Formula, Symmetry, Case, Theory, Remark, Result
amorphous oxide of In and Ga in the atomic ratio 2:1, -, "In atom (bonded to 6 O; 2.78 Å from the defect) at interstitial H (charge +1; as a hydroxyl; nearest metals Ga at 2.4 Å, Ga at 2.4 Å, Ga at 2.4 Å, In at 2.8 Å and In at 2.9 Å)", HSE06 on r2SCAN geometries, "such values missed their lab check, which had only other elements; a learned potential made the glass", ¹¹⁵In quadrupole coupling C_Q (eQV_zz/h) -187 MHz
"loss of one Br atom from adsorbed SiBrCH₃ to the Mo(110) surface, leaving SiCH₃* and Br*", -, -, rev-vdW-DF2, this method missed its lab check; the saddle is mainly another motion than the bond's breaking, barrier height from the adsorbed reactant to the transition state 0.05 eV
"initially bare α-Al2O3(1-102), after adsorbing 1.6 HBr per nm²", -, "removal of one surface atom as H2O(g), 1.22 nm² cell", r2SCAN+rVV10, not checked against measurements; an upper bound, "energy cost of removal at the easiest site found, with any ligands abstracted from the surface 3.00 eV"
reaction Rh(acac)(cod)* → Rh(acac)* + cod* on Rh(211) precovered with 7.3 CO per nm², -, "1.78 nm² cell, acac: acetylacetonate, cod: 1,5-cyclooctadiene", optB88-vdW//rev-vdW-DF2, the same calculation in rev-vdW-DF2 missed its lab check on clean surfaces' barriers; the clean surface was searched harder than the layer; DFT didn't follow the whole path; it binds differently on the clean surface, "transition-state energy relative to that on the clean surface, both referenced to the gas phase 3.63 eV"
low-density amorphous structure of InGaZnO₄ at 5.24 grams per cubic centimetre, -, "O atom (bonded to 1 In, 1 Ga and 1 Zn; 3.37 Å from the defect) at an O vacancy holding one H (charge -1; as H on metal; the missing O was bonded to 1 In, 1 Ga and 1 Zn; nearest metals Ga at 1.5 Å, Zn at 1.7 Å, In at 2.3 Å, Zn at 3.0 Å and Zn at 3.3 Å)", r²SCAN, "not checked against measurements; a learned potential made the glass; it may ionize in a larger cell; metals trap two of the electrons, and in HSE06 such forms are almost never as stable as charge +1; without the cell's charged background, about 0.2 eV higher per unit of positive charge; with the core hole its sign may differ", "initial-state contribution to the O 1s binding energy shift from the average over O atoms in the defect-free film -0.64 eV; O 1s binding energy shift in the initial-state approximation, relative to the same atom without the defect -0.23 eV"
amorphous oxide of Ga and Zn in the atomic ratio 1:2, -, "O atom (bonded to 1 Ga and 2 Zn; 3.41 Å from the defect) at an O vacancy (charge +2; the missing O was bonded to 1 Ga and 3 Zn; nearest metals Ga at 2.1 Å, Zn at 2.3 Å, Zn at 2.4 Å, Zn at 2.5 Å and Zn at 3.2 Å)", r²SCAN, such values missed their lab check; a learned potential made the glass, NQCC C_Q for ¹⁷O 4.70 MHz; asymmetry parameter η of the electric field gradient tensor 0.53
surface step Pt(CH₃)₂(CO)₂* + O* → Pt(CH₂)(CH₃)(CO)₂* + OH* on the (111) face of platinum, -, -, optB88-vdW//rev-vdW-DF2, this method puts whole depositions too far uphill; a bond is so stretched that an adsorbate may be little more than its pieces; a ligand is bound by another atom than usual, reaction energy with each species adsorbed separately -0.16 eV
a-GeSe, -, "reaction Ge-Ge + HCl → Ge-Cl + H-Ge of one molecule with one Ge-Ge bond, at one 2.5 Å bond picked as typical, with the attacked Ge bonded to 3 Se and 1 Ge, and the leaving Ge to 4 Ge at angles of 82°, 107° and 112° to the bond, before the molecule comes", r2SCAN+rVV10, a learned potential made the glass, Bader atomic charge Q of the attacked germanium centre 0.71 e; Bader charge on the leaving Ge atom 0.08 e
bilayer of a-ZrO₂ on top of a-Al₂O₃, -, Zr atom (bonded to 7 O at 2.06 to 2.28 Å; 3.3 Å from the defect's centre; 4.9 Å into the amorphous ZrO2 from the other interface) at interstitial H (charge +1; 5.1 Å into the amorphous ZrO2 from the interface) in a stack, r2SCAN ΔSCF on HSE06 geometries, atoms' shifts narrowly missed their lab check; one small model of the interface; includes a wider rearrangement of the stack, zirconium 3d binding energy minus its average over the interior of the amorphous ZrO₂ lacking the defect -0.10 eV
titanium silicon carbide, P6₃/mmc, "vacancy-mediated Pt diffusion, on Si's site, paired with a vacancy of Si", optB86b-vdW on r2SCAN geometries, the same calculation in r2SCAN missed its lab check, E_a for diffusion at constant c_v 0.67 eV
gaseous Sb(SMe)3, -, name: tris(methanethiolato)antimony, binary-encounter-Bethe (BEB) theory on G0W0 levels//ωB97X-D3(BJ), not checked against measurements, total electron impact ionisation cross-section at 10 eV 0.869 Å²; total electron impact ionisation cross-section at 12 eV 2.99 Å²; total electron impact ionisation cross-section at 15 eV 6.73 Å²; total electron impact ionisation cross-section at 20 eV 13.2 Å²; total electron impact ionisation cross-section at 30 eV 21.5 Å²; total electron impact ionisation cross-section at 50 eV 26.8 Å²
layered hexagonal (held flat) AlN with Ca on 16.7% of the cation sites and Zr on 16.7% of the cation sites, -, "clamped to the wurtzite phase's (0001) plane at +3% biaxial strain, one quasi-random Al32Ca8Zr8N48 cell", r²SCAN, the same calculation in HSE06 missed its lab check, calculated E_gap (counting any defect levels) 0.98 eV